First-principles data

- V2Se (P4/nmm), on the lattice of V2Te: HSE06+D3(BJ) theoretical bandgap 0.00 eV
- In3Ga2P4Sb (Cm): r2SCANh volume per atom 24.9 Å^3/atom
- Hg$_3$MgS$_4$ (mercury magnesium sulfide) (P$\bar{4}$3m): rSCAN (remark: doubtful: it includes the strain energy of another functional's geometry) ΔH$_f$ -0.56 eV per atom
- SnGe$_5$Si$_2$ (Pmm2): LDA density of states within about 0.2 eV of the Fermi energy 0.023 states/eV per atom
- intermetallic MnPt$_5$ (Cmmm): LDA+SOC theoretical bandgap 0.00 eV
- magnesium metastannate (P2$_1$/m): QSGW theoretical bandgap 5.10 eV; vs measured: MgSnO3 (phase not stated): optical gap = 3.38 eV (film, direct allowed, spray-deposited from 1:1 Mg:Sn solution, annealed at 500 C, Tauc plot)
- GeSi2 (I41/amd), -1% uniaxial strain along [100]: r²SCAN strain-induced change in total energy 1.133 meV per atom, uniaxial tensile stress (negative in compression) -1.676 GPa
- cadmium carbodiimide (R$\bar{3}$m): GGA-PBEsol density of states within about 0.2 eV of the Fermi energy 0.224 states/eV per atom, ⟨v$_F$⟩ 3.858 10⁵ m/s